First-principles data

When a two-dimensional crystal of Sn₂TiSe₆ (R3̄, #148) (number of layers: 2) is calculated with PBE+D3(BJ) (remark: doubtful), the density of states within about 0.2 eV of the Fermi level is 0.268 states/eV per atom. We ran GGA-PBE on a B2 PdMg(1 1 0) slab (6.8 Å thick) and found that its surface energy is 1.1 J/m². We ran LDA on Zn₃HgS₂Se₂ (Amm2, #38) and found that its shear modulus (Hill average) is 20.24 GPa and its Young's modulus (Hill average) is 55.59 GPa. When 3R-MoSeS (R3m, #160) is calculated with PET-MAD-S 1.6+D3(BJ) (machine-learned potential), the shear modulus (Hill average) is 37.16 GPa, the Young's modulus (Hill average) is 87.68 GPa, the elastic constant C11 is 189.6 GPa, the elastic constant C12 is 40.31 GPa, the elastic constant C13 is 8.04 GPa and the elastic constant C33 is 39.26 GPa. When Al3InSe4 (P1) is calculated with r2SCAN+D3(BJ), the mean distance from Al to its 4 nearest neighbours is 2.498 Å. We ran PET-MAD-S 1.6 (machine-learned potential) on a neutral Rh vacancy (site 2 of 2) in Rh5PtB6 (R32) (24-atom cell, from the pure elements) and found that its formation energy is 2.8 eV. We ran GGA-PBE on substitutional Pd on the Pt site in PtZrSi (Pnma, #62) (substitution level 1/8) and found that its lattice constant a is 6.652 Å, its lattice constant b is 3.921 Å, its lattice constant c is 7.614 Å, its mean distance from the doped site to its 4 nearest neighbours is 2.519 Å and its change in volume per atom is 0.029 %. We ran GGA-PBEsol on AlScGa₂O₆ (P1, #1) and found that its formation energy is -2.6 eV per atom. When substitutional Zn on the Al site in CsCl-type RhAl (substitution level 1/16) is calculated with GGA-PBE (remark: doubtful), the density of states within about 0.4 eV of the Fermi level is 0.258 states/eV per atom. We ran GGA-PBE on an AgCo(101̄0) slab (R3̄m, #166) (6.3 Å thick) and found that its mean distance to the nearest neighbour is 2.524 Å, its distance between the film's outermost nuclei is 5.264 Å and its shortest distance between two atoms is 2.323 Å. We ran revPBE on PtCu₃ (Pm3̄m, #221) and found that its bulk modulus is 155 GPa. When a two-dimensional crystal of SnPbSeS₂ is calculated with SevenNet-0 (machine-learned potential) (remark: doubtful: it includes the strain energy of another functional's geometry), the formation energy is -0.4 eV per atom. When Na2K2HCl3 (I4/mmm) is calculated with MACE-MPA-0 (machine-learned potential), the elastic Debye temperature is 263.6 K. We ran GGA-PBEsol on Al substituting for Si in willemite-II Si3N4 (I-43d) (1 in 12) and found that its largest spin moment on one atom is 0.063 μB. When a half-Heusler BiNiY(1 1 0) slab (9.0 Å thick) is calculated with MACE-MPA-0+D3(BJ) (machine-learned potential), the surface energy is 1.4 J/m². When defect chalcopyrite In₂CdTe₄ is calculated with GGA-PBE, the lattice constant a is 6.407 Å, the lattice constant c is 12.70 Å, the density is 5.431 g/cm³, the mean distance to the nearest neighbour is 2.852 Å and the mean distance from In to its 4 nearest neighbours is 2.851 Å. Experimentally, it has a = 6.205, c = 12.4 Å (thiogallate) and a density of 5.9 g/cm³ (defect chalcopyrite). When a two-dimensional crystal of SnGeSb₄Se₈ (C2/m, #12) (1L) is calculated with HSE06, the ionization energy is 5.7 eV. We ran PET-OMat-S (machine-learned potential) on Zn substituting for Mg (10-fold site) in Mg4GaBi (R-3m) (1 in 16) and found that its substitution energy is 0.2 eV. We ran PET-OMat-S+D3(BJ) (machine-learned potential) on AlInSbAs (P3m1, #156) and found that its shear modulus (Hill average) is 25.19 GPa, its Young's modulus (Hill average) is 65.29 GPa, its elastic constant C11 is 89.28 GPa, its elastic constant C12 is 40.59 GPa, its elastic constant C13 is 26.98 GPa and its elastic constant C33 is 111.8 GPa. When In4Ga2AsP2Sb3 (P1) is calculated with WC (remark: doubtful: it includes the strain energy of another functional's geometry), the formation energy is -0.1 eV per atom. We ran GGA-PBE on the (10-10) surface of CoPd (R-3m) (6.2 Å film) and found that its work function is 4.8 eV. When a rutile HfO₂(1 0 0) slab (12.0 Å thick) is calculated with LDA, the ionization energy is 8.0 eV. We ran PW91 on a Hf₂CN(101̄0) slab (R3̄m, #166) (5.5 Å thick) and found that its computed band gap is 0.0 eV. When a CoFeSi₄(1 0 0) slab (C2/m, #12) (12.3 Å thick) is calculated with WC (remark: doubtful), the computed band gap is 0.0 eV.